DFT results

4H-carborundum, cadmium substitutional on silicon (CdSi), on the 2b site with 4 C neighbours at a mean 1.89 Å; r2SCAN; Bader charge on Cd for defect charge state q = 0: 0.78 e; Bader charge on Cd for defect charge state q = -1: 0.75 e; Bader charge on Cd for defect charge state q = -2: 0.73 e